{"formula": "dimerized Si(100)-(2×1) with one terminal Si-Cl bond per dimer atom", "case": "etch step (*Si)2(*SiCl)SiCl + HF(g) → (*Si)2SiClF + *SiHCl (HF breaking the Si-Si dimer bond), 1.18 nm² cell", "xc": "r2SCAN+rVV10", "remark": "its k-points omit Γ, so the gap may be too wide", "E_HOMO (slab, before reaction, vs. vacuum) [eV]": -6.21, "lowest unoccupied orbital energy of the initial slab on the absolute vacuum scale [eV]": -4.71}
{"formula": "α-cristobalite SiO2(101) with 4.9 single silanols per nm²", "case": "etch step (*O)2TiF2 + H2O(g) → (*O)TiF2(OH) + *OH (H2O breaking the Ti-O back bond; once the site has reacted with 1 HF; Ti in place of the reacting Si atom; the site also has a dative bond to *OH), 1.63 nm² cell", "xc": "r2SCAN+rVV10", "E_HOMO (slab, before reaction, vs. vacuum) [eV]": -8.30, "lowest unoccupied orbital energy of the initial slab on the absolute vacuum scale [eV]": -3.74, "change in the slab's outward dipole per simulation cell from the unreacted surface to the products before desorption [e Å]": 0.52}